## In3WTi4 [P4/mmm], neutral tungsten antisite on the indium site (W(In)) (13-fold site), cell size N_atoms = 32
r2SCAN+SOC results
electronic DOS in a window of about ±0.4 eV centered on the Fermi energy: 0.710 states/eV per atom

## La8As5S3 [R-3m]
DFT (r2SCAN) results
electronic DOS in a window of about ±0.4 eV centered on the Fermi energy: 0.334 states/eV per atom

## iodosyl trifluoride [P2_12_12_1], tin atom occupying an iodine lattice site (Sn(I)), with 12.5% tin
r2SCAN+rVV10 results
total magnetization of the cell: 1 μB
maximum spin magnetic moment on a single atom: 0.208 μB

## Cu4BaSe3 [Cmcm], neutral selenium vacancy defect (Vac(Se)) (3-fold site), cell size N_atoms = 32
DFT (PBEsol) results
electronic DOS in a window of about ±0.4 eV centered on the Fermi energy: 0.079 states/eV per atom

## (111)-oriented CeCs2I6 surface [Fm-3m], 20.3-Å-thick slab
HSEsol results
calculated lowest direct bandgap: 1.897 eV

## BaNiO3 [P63mc], Re substituting for Ni, 1 in 6
DFT (r2SCAN) results
total magnetization of the cell: 2.999 μB
maximum spin magnetic moment on a single atom: 1.272 μB

## (100)-oriented Y5SiSe4 surface [I4/m], 18.1-Å-thick slab
DFT (r2SCAN) results
vacuum work function: 2.55 eV

## (010)-oriented zinc molybdate surface [P2_1/c], 10.2-Å-thick slab
HSE12 results
calculated lowest direct bandgap: 5.863 eV
measured: bulk ZnMoO4 (wolframite, P2/c): band gap = 3.22 eV

## Mo9NbTa2 [Immm]
DFT (r2SCAN) results
crystal density: 11.32 g/cc
mean nearest-neighbour distance: 2.752 Å
unit-cell edge length a: 4.500 Å
b lattice parameter: 6.368 Å
c-axis length: 13.50 Å
Nb–neighbour distance averaged over the 8 closest atoms: 2.753 Å

## BSeS [P-1]
vdW-DF3-opt2 results
calculated band gap: 1.76 eV

## Sr2SiO4 [Fddd], (010) surface, 5.1 Å film
DFT (PBEsol) results
specific surface energy: 0.64 J/m2

## Cd2HgS2Se [Imm2], (010) surface, 4.2 Å film
DFT (r2SCAN) results
electron affinity χ: 3.89 eV